BaMgIr4 in P-3m1; a learned potential, which relaxed it where DFT didn't; MLIP-relaxed volume 18.04 Å^3/atom; formation energy after relaxation with a machine-learned potential only -0.069 eV per atom; E_hull (ML potential only, no DFT relaxation) 122 meV per atom
Ca3La2Ti2N6 in I4/mmm; the learned potential PET-MAD, at its own relaxed structure and not DFT's; MLIP-relaxed volume 18.44 Å^3/atom; formation energy after relaxation with a machine-learned potential only -1.279 eV per atom; E_hull (ML potential only, no DFT relaxation) 248 meV per atom
RbCuSb2Te4 in Cmcm; a learned potential, which relaxed it where DFT didn't; MLIP-relaxed volume 31.63 Å^3/atom; formation energy after relaxation with a machine-learned potential only -0.318 eV per atom; E_hull (ML potential only, no DFT relaxation) 38 meV per atom
Ni2Al in P6422; a learned potential, which relaxed it where DFT didn't; MLIP-relaxed volume 11.48 Å^3/atom; formation energy after relaxation with a machine-learned potential only -0.441 eV per atom; E_hull (ML potential only, no DFT relaxation) 90 meV per atom